Calculated properties

formula; system; method; remark; result
a-InGaZnO (In:Ga:Zn = 4:1:1); "In atom (bonded to 5 O; 3.26 Å from the defect) at interstitial H (charge -1; as a hydroxyl; nearest metals In at 2.4 Å, In at 2.4 Å, In at 2.5 Å, In at 2.9 Å and Ga at 3.0 Å)"; LAK on r²SCAN geometries; "such values missed their lab check, which had only other elements; a learned potential made the glass; metals trap two of the electrons, and in HSE06 such forms are almost never as stable as charge +1; includes a lasting rearrangement of the glass; the sign means little, as η is near 1"; quadrupole coupling C_Q of ¹¹⁵In -224 MHz
a-InGaZnO (In:Ga:Zn = 4:2:3); "In atom (bonded to 4 O; to 5 O without the defect; 3.89 Å from the defect) at an O vacancy (charge +2; the missing O was bonded to 1 In, 1 Ga and 2 Zn; nearest metals Zn at 2.1 Å, In at 2.5 Å, Ga at 2.6 Å, Zn at 2.7 Å and Zn at 3.5 Å)"; LAK on r²SCAN geometries; "such values missed their lab check, which had only other elements; a learned potential made the glass; includes a lasting rearrangement of the glass"; quadrupole coupling C_Q of ¹¹⁵In 258 MHz
amorphous In-Ga-O with In:Ga = 3:1; "In atom (bonded to 6 O; 3.78 Å from the defect) at an O vacancy (charge +2; the missing O was bonded to 2 In and 2 Ga; nearest metals In at 2.2 Å, Ga at 2.4 Å, In at 2.5 Å, Ga at 2.6 Å and Ga at 3.4 Å)"; LAK on r²SCAN geometries; "such values missed their lab check, which had only other elements; a learned potential made the glass; includes a lasting rearrangement of the glass"; quadrupole coupling C_Q of ¹¹⁵In 168 MHz
a-InGaZnO4 (cooling rate 3 K/ps); "In atom (bonded to 6 O; 3.98 Å from the defect) at an O vacancy (charge +2; the missing O was bonded to 1 In, 2 Ga and 1 Zn; nearest metals In at 2.2 Å, Zn at 2.4 Å, Ga at 2.5 Å, Ga at 2.8 Å and In at 3.1 Å)"; r2SCAN meta-GGA; "such values missed their lab check, which had only other elements; a learned potential made the glass"; "quadrupole coupling C_Q of ¹¹⁵In -88 MHz; field-gradient asymmetry η 0.62"
amorphous In-Ga-O with In:Ga = 2:1; "In atom (neighbours O at 2.06, 2.18, 2.21, 2.34 and 2.52 Å; H at 1.76 Å; nearest metal Ga at 3.25 Å; 1.76 Å from the defect) at interstitial H (charge -1; as H on metal; nearest metals In at 1.8 Å, In at 2.2 Å, Ga at 2.3 Å, In at 2.6 Å and Ga at 3.5 Å)"; r2SCAN meta-GGA; "such values missed their lab check, which had only other elements; a learned potential made the glass; usually not the lowest form at this charge; the sign means little, as η is near 1"; "quadrupole coupling C_Q of ¹¹⁵In -384 MHz; field-gradient asymmetry η 0.97"
a-InGaZnO (In:Ga:Zn = 2:2:1); "In atom (bonded to 6 O; to 5 O without the defect; 3.78 Å from the defect) at interstitial H (charge +1; as a hydroxyl; nearest metals Ga at 2.4 Å, In at 2.6 Å, In at 2.7 Å, In at 3.0 Å and Ga at 3.3 Å)"; HSE06 on r²SCAN geometries; "such values missed their lab check, which had only other elements; a learned potential made the glass; includes a lasting rearrangement of the glass"; quadrupole coupling C_Q of ¹¹⁵In -258 MHz
a-InGaZnO (In:Ga:Zn = 3:1:1); "In atom (bonded to 5 O; 3.87 Å from the defect) at an O vacancy holding one H (charge -1; as H on metal; the missing O was bonded to 3 In and 1 Ga; nearest metals Ga at 1.4 Å, In at 2.0 Å, In at 2.5 Å, In at 3.6 Å and Ga at 3.9 Å)"; r2SCAN meta-GGA; "such values missed their lab check, which had only other elements; a learned potential made the glass; metals trap two of the electrons, and in HSE06 such forms are almost never as stable as charge +1"; "quadrupole coupling C_Q of ¹¹⁵In 329 MHz; field-gradient asymmetry η 0.51"
a-InGaZnO (In:Ga:Zn = 2:3:1); "In atom (bonded to 6 O; 3.18 Å from the defect) at interstitial H (charge +1; as a hydroxyl; nearest metals Ga at 2.4 Å, Ga at 2.5 Å, Ga at 2.8 Å, Ga at 2.8 Å and In at 3.2 Å)"; LAK on r²SCAN geometries; "such values missed their lab check, which had only other elements; a learned potential made the glass"; quadrupole coupling C_Q of ¹¹⁵In -176 MHz
amorphous In-Ga-Zn oxide (In:Ga:Zn = 1:1:2); "In atom (bonded to 6 O; 3.62 Å from the defect) at interstitial H (charge -1; as H on metal; nearest metals In at 1.8 Å, In at 2.0 Å, In at 2.9 Å, Zn at 3.0 Å and Zn at 3.0 Å)"; LAK on r²SCAN geometries; "such values missed their lab check, which had only other elements; a learned potential made the glass; usually not the lowest form at this charge; includes a lasting rearrangement of the glass; the sign means little, as η is near 1"; quadrupole coupling C_Q of ¹¹⁵In -365 MHz
amorphous In-Zn oxide (In:Zn = 1:3); "In atom (with a share of the trapped electrons; neighbours O at 2.12, 2.14, 2.23 and 2.27 Å; nearest metal Zn at 2.65 Å; 2.04 Å from the defect) at an O vacancy holding one H (charge -1; as H on metal; the missing O was bonded to 1 In and 3 Zn; nearest metals Zn at 1.5 Å, Zn at 1.8 Å, In at 2.0 Å, Zn at 2.5 Å and Zn at 3.1 Å)"; r2SCAN meta-GGA; "such values missed their lab check, which had only other elements; a learned potential made the glass; it may ionize in a larger cell; metals trap two of the electrons, and in HSE06 such forms are almost never as stable as charge +1"; "quadrupole coupling C_Q of ¹¹⁵In -201 MHz; field-gradient asymmetry η 0.68"
a-InGaZnO (In:Ga:Zn = 2:1:1); "In atom (neighbours O at 2.02, 2.02, 2.13, 2.15 and 2.17 Å; nearest metal Zn at 3.08 Å; 2.52 Å from the defect) at interstitial H (charge +1; as a hydroxyl; nearest metals In at 2.4 Å, In at 2.5 Å, Ga at 2.6 Å, In at 2.8 Å and In at 3.0 Å)"; r2SCAN meta-GGA; "such values missed their lab check, which had only other elements; a learned potential made the glass"; "quadrupole coupling C_Q of ¹¹⁵In -222 MHz; field-gradient asymmetry η 0.86"
amorphous In-Ga-O with In:Ga = 1:5; "In atom (with a share of the trapped electrons; neighbours O at 2.15, 2.15, 2.28 and 2.35 Å; nearest metal In at 2.94 Å; 2.03 Å from the defect) at an O vacancy (charge 0; the missing O was bonded to 2 In and 2 Ga; nearest metals In at 2.0 Å, In at 2.0 Å, Ga at 2.1 Å, Ga at 2.5 Å and Ga at 3.1 Å)"; HSE06 on r²SCAN geometries; "such values missed their lab check, which had only other elements; a learned potential made the glass"; "quadrupole coupling C_Q of ¹¹⁵In 275 MHz; field-gradient asymmetry η 0.72"